{"compound": "RbLaSiSe₄", "space_group": "P2₁", "method": "r²SCAN+rVV10", "electron effective mass [m0]": 1.30}
{"compound": "CsKNi(CN)₄", "space_group": "C2/c", "method": "r2SCAN", "electron effective mass [m0]": 7.40}
{"compound": "LaZnInTe3", "space_group": "Cmcm", "method": "r²SCAN+rVV10", "electron effective mass [m0]": 0.65}
{"compound": "FeSeO₄·H₂O", "space_group": "C2/c", "method": "r²SCAN+U", "electron effective mass [m0]": 0.56}
{"compound": "Rb₂SrZrSe₄", "space_group": "P2/m", "method": "r²SCAN+rVV10", "electron effective mass [m0]": 0.68}
{"compound": "Ra₂HgO₂Br₂", "space_group": "C2/m", "method": "r²SCAN+rVV10", "electron effective mass [m0]": 0.45}
{"compound": "Tl₂Ga₂Sb₂O₇", "space_group": "P3̄m1", "method": "r2SCAN", "electron effective mass [m0]": 0.61}
{"compound": "CsSmGeS₄", "space_group": "P2₁2₁2₁", "method": "r²SCAN+rVV10", "electron effective mass [m0]": 1.30}
{"compound": "α-stannous fluoride", "space_group": "C2/c", "method": "r2SCAN", "electron effective mass [m0]": 0.93}
{"compound": "C₂₂H₃₈O₆", "space_group": "P1", "method": "r²SCAN+rVV10", "electron effective mass [m0]": 5.10}
{"compound": "NaCd₂Zn₂As₃", "space_group": "R3̄m", "method": "r2SCAN", "electron effective mass [m0]": 0.05}
{"compound": "Rb₃MgBr₅", "space_group": "I4/mcm", "method": "r²SCAN+rVV10", "electron effective mass [m0]": 0.36}
{"compound": "K₂WO₂F₄", "space_group": "C2/m", "method": "r2SCAN", "electron effective mass [m0]": 12.00}
{"compound": "Ba₃CaRu₂O₉", "space_group": "P3̄m1", "method": "r2SCAN", "electron effective mass [m0]": 2.20}
{"compound": "KNH₂SO₃ (potassium sulfamate)", "space_group": "Pbcm", "method": "r2SCAN", "electron effective mass [m0]": 0.54}
{"compound": "MnIn2Br6Cl2", "space_group": "C2/m", "method": "r²SCAN+U+rVV10", "electron effective mass [m0]": 0.45}
{"compound": "LaAgO₃", "space_group": "Pbcm", "method": "r2SCAN", "electron effective mass [m0]": 3.20}
{"compound": "Sr2YCu2MnO7", "space_group": "Ima2", "method": "r²SCAN+U", "electron effective mass [m0]": 1.00}
{"compound": "Cs₄HfSe₄", "space_group": "I4̄2m", "method": "r²SCAN+rVV10", "electron effective mass [m0]": 0.94}
{"compound": "YTaPt2Sn2", "space_group": "Pmn21", "method": "r2SCAN", "electron effective mass [m0]": 0.88}
{"compound": "BaSr₂SnSe₄", "space_group": "Imma", "method": "r²SCAN+rVV10", "electron effective mass [m0]": 0.36}
{"compound": "Cs₂ThBr₈", "space_group": "C2/m", "method": "r²SCAN+rVV10", "electron effective mass [m0]": 11.00}
{"compound": "Na2SrSn3O8", "space_group": "R3m", "method": "r2SCAN", "electron effective mass [m0]": 0.35}
{"compound": "Na₄Y₃ScO₈", "space_group": "R3̄m", "method": "r2SCAN", "electron effective mass [m0]": 1.10}